Within harmonic transition-state theory on r²SCAN+rVV10//rev-vdW-DF2, the fragmentation Ta(CH3)2(a) → Ta(CH3)(a) + CH3(a) on (10-11)-oriented ε-TaN with nitrogen termination (remark: the same calculation in rev-vdW-DF2 missed its lab check on barriers) is found to have a log10 of the forward rate constant in s⁻¹ at 200 °C of 6.5, a log10 of the forward rate constant in s⁻¹ at 300 °C of 7.7, a log10 of the forward rate constant in s⁻¹ at 400 °C of 8.6 and a log10 of the reverse rate constant in s⁻¹ at 300 °C, per site at unit coverages of 7.3.

Within DD-PBE0 on HSE06 geometries, the O–O complex (O(i)–O(i)) in 4H-carborundum in P63mc (4H polytype, charge +1, spin 1/2, about Cs symmetry, nucleus: Si with 2 O at 1.58 to 1.70 Å and 2 C at 1.78 Å, 2.61 Å from the atom with the most spin) (remark: this charge is never the stable one) is found to have a Voronoi atomic spin population ρ of 0.019 electrons.